| Crystal | Space group | Functional | Remark | Formation energy [eV per atom] |
|---|---|---|---|---|
| MgAl2Se4 | P-42m | r²SCAN | - | -1.15 |
| MgZn2S3 | P-3m1 | MACE-MPA-0 (machine-learned potential) | - | -0.80 |
| Cd4SrO5 | I4/m | SOGGA | doubtful: it includes the strain energy of another functional's geometry | -1.39 |
| Li3Y2ScS3Te3 | P31m | r²SCAN | - | -1.77 |
| BaRhAsO6 | P312 | LDA | doubtful: the cell isn't fully relaxed | -1.84 |
| LaCoBN | P4/nmm | HSE06 | doubtful: it includes the strain energy of another functional's geometry | -0.86 |
| ZrTiPd | Cmcm | PET-OMat-S (machine-learned potential) | - | -0.44 |
| AgZn2GaO4 | I-42m | vdW-DF-cx | - | -1.40 |
| BaRu2Sn | R-3m | r²SCAN+D3(BJ)-ATM | - | -0.03 |
| Sr2PtCuAs2 | P-6m2 | BLYP | - | -0.99 |
| Li2SrSiO4 | I-42m | r²SCAN | - | -2.93 |
| Te4AsP3Se2 | Cm | r²SCAN+D3(BJ) | - | 0.09 |
| RbNaSe | P4/nmm | AM05 | - | -1.18 |
| Ag2CaPbCl6 | R3 | revTPSS | doubtful: it includes the strain energy of another functional's geometry | -1.21 |
| BaCu2GeS3Se | P1 | PBEsol | - | -0.79 |
| Sr2ZnSbBi | Cmc2_1 | r²SCAN+D3(BJ) | doubtful: it includes the strain energy of another functional's geometry | -0.91 |
| RbNa2H2F | I4/mmm | RPA@r²SCAN | - | -1.10 |
| Sc2In3Ga3N8 | P3m1 | BLYP | doubtful: it includes the strain energy of another functional's geometry | -0.45 |
| BaCoNiP2 | I-4m2 | SevenNet-l3i5 (machine-learned potential) | - | -0.82 |
| SnBiTe3 | R-3 | rVV10 | - | -0.16 |
| In7P5As2 | R3m | SCAN+rVV10 | doubtful: it includes the strain energy of another functional's geometry | -0.30 |
| Pb3Hf2SnO9 | P3m1 | HSE06 | - | -2.18 |
| LiYSe2 | I4_1/amd | PBEsol | - | -1.71 |
| Hf3ZrMo6Cr2 | R3m | LDA | doubtful: it includes the strain energy of another functional's geometry | -0.10 |